crystal; symmetry; case; method; remark; result
Ca₅Mg; P-6m2, no. 187; (11-20)-oriented surface, 5.7 Å film; r2SCAN; -; density of states within about 0.2 eV of the Fermi level 1.339 states/eV per atom
Co2FeAl; Fm-3m; V substituting for Co, 1 in 16; PBEsol; doubtful; substitution energy 0.66 eV
PtCu₆; R-3m, no. 166; (10-11)-oriented surface, 6.9 Å film; optB88-vdW; -; work function 4.73 eV
distrontium stannate; Cmce, no. 64; Ir-on-Sn substitution, 1 in 4; HSE06; doubtful; substitution energy 3.09 eV
ordered Sn₁.₅GeSi₀.₅C; Pm, no. 6; -; PET-OMat-S (machine-learned potential); -; formation energy 0.62 eV/atom
Cu₂ZrS₃; C2/m, no. 12; (100)-oriented surface, 9.1 Å film; HSE06; -; ionization potential 5.68 eV
RbBr₂Cl; P-1, no. 2; I-on-Cl substitution, 1 in 6; PBEsol; -; substitution energy 0.34 eV
PuPd₂Si₂; I4/mmm, no. 139; (100)-oriented surface, 6.1 Å film; PBEsol; not the ground state; work function 4.03 eV
Hf3Zn2; P4/mmm; (101) surface, 12.7 Å film; r2SCAN; -; work function 4.03 eV
4Hc-TaSe2; P63mc; -; rev-vdW-DF2; -; density of states within about 0.4 eV of the Fermi level 0.685 states/eV per atom
In₂Al₄As₃Sb₃; P1, no. 1; P-on-As substitution (next to 3 Al and 1 In), 1 in 6; HISS; -; "calculated widest gap near the Fermi level 1.398 eV; calculated gap between filled and empty levels 1.398 eV"
Sc₆IrAg₅; C2/m, no. 12; neutral Ir on the Ag site (site 2 of 3), 36-atom cell; PBEsol; -; density of states within about 0.4 eV of the Fermi level 0.786 states/eV per atom
RuPt; P4/nmm, no. 129; -; r2SCAN; -; "lattice constant a 2.712 Å; lattice constant c 7.824 Å; density 17.09 g/cm³; mean distance to the nearest neighbour 2.655 Å; shortest distance between two atoms 2.598 Å"
Ba2ScAsO6; Fm-3m; F substituting for O, 1 in 24; PBEsol; -; "calculated widest gap near the Fermi level 1.421 eV; calculated gap between filled and empty levels 0.000 eV"
Fe₄Co₃Pd; I4₁/amd, no. 141; (110)-oriented surface, 8.1 Å film; PBEsol; -; "mean distance to the nearest neighbour 2.391 Å; distance between the film's outermost nuclei 6.346 Å; shortest distance between two atoms 2.326 Å"
MgPb₂S₃; P-3m1, no. 164; -; PBEsol; -; calculated band gap 0.32 eV
BaMg2Te3; Immm; -; HSE06; -; calculated band gap 1.58 eV
Pt₂In₃; P-3m1, no. 164; Sn-on-In substitution (11-fold site), 1 in 18; PBEsol; -; density of states within about 0.4 eV of the Fermi level 0.267 states/eV per atom
TiMoPd₆; Pmm2, no. 25; -; r2SCAN; -; "lattice constant a 4.503 Å; lattice constant b 5.449 Å; lattice constant c 4.829 Å"
Ca₃MgLa₂Pt₄; C222, no. 21; -; r2SCAN; -; "density of states within about 0.4 eV of the Fermi level 0.564 states/eV per atom; energy of mixing from Mg2LaPt2 and Ca2LaPt2 in the I4/mmm structure 7.914 meV/atom"
Ti₅MoSe₈; Pm, no. 6; middle pair; HSE06; doubtful: it includes the strain energy of another functional's geometry; interaction energy of the pair (negative for attraction) -0.049 eV
Sn2GeSi2; P-1; Pb substituting for Sn (next to 1 Ge, 2 Si and 1 Sn), 1 in 12; r2SCAN; -; density of states within about 0.4 eV of the Fermi level 0.071 states/eV per atom
pyrite-type SiN₂; -; -; HSE06; -; "calculated widest gap near the Fermi level 6.759 eV; calculated gap between filled and empty levels 6.759 eV"
Zr₂V₃Mn; R-3m, no. 166; Hf-on-Zr substitution, 1 in 8; HSE06; -; density of states within about 0.4 eV of the Fermi level 0.792 states/eV per atom